DFT results

[GGA-PBEsol] PbHfO3 in I4/m (remark: doubtful): energy relative to the Pm-3m structure = 49.78 meV/atom
[SCC-DFTB (tight binding)] simple cubic Si, initial space group R-3m (remark: doubtful: it includes the strain energy of another functional's geometry): energy relative to the Pm-3m structure = -3.61 meV/atom
[r2SCAN+SOC] Sb in R-3m, No. 166, initial space group P21/m (remark: doubtful: it includes the strain energy of another functional's geometry): energy relative to the Pm-3m structure = 7.93 meV/atom
[LDA+U] tausonite (O3SrTi), relaxed from Pmmm (remark: doubtful: it includes the strain energy of another functional's geometry): energy relative to the Pm-3m structure = -0.02 meV/atom
[rigid-ion Morse (force field)] BaTiO3 in Amm2: energy relative to the Pm-3m structure = 0.00 meV/atom
[SevenNet-0 (machine-learned potential)] cubic O3PbTi, relaxed from Pmmm: energy relative to the Pm-3m structure = 0.00 meV/atom
[PBE+D3(BJ)] Bi in P4/nmm, No. 129 (remark: doubtful: it includes the strain energy of another functional's geometry): energy relative to the Pm-3m structure = -20.07 meV/atom
[r2SCAN+D3(BJ)] CsF3Pb in Amm2, No. 38 (remark: doubtful: it includes the strain energy of another functional's geometry): energy relative to the Pm-3m structure = -3.83 meV/atom
[RPBE] RbF in P63/mmc: energy relative to the Pm-3m structure = -106.1 meV/atom
[WC] cubic BaO3Zr, initial space group P4mm (remark: doubtful: it includes the strain energy of another functional's geometry): energy relative to the Pm-3m structure = 0.34 meV/atom
[GGA-PBE] O3PbZr in Amm2, No. 38: energy relative to the Pm-3m structure = -44.17 meV/atom
[r²SCAN] YAlO3 in Pnma (remark: doubtful: it includes the strain energy of another functional's geometry): energy relative to the Pm-3m structure = -120.8 meV/atom